Computed values

DFT (PBEsol) predicts that ordered Cs0.5Rb0.5CdBr3 (Fm-3m) (remark: doubtful: the cell and its end members may not have kept one structure) has an energy of mixing from CsCdBr3 and RbCdBr3 in the Pm-3m structure of 0.133 meV/atom.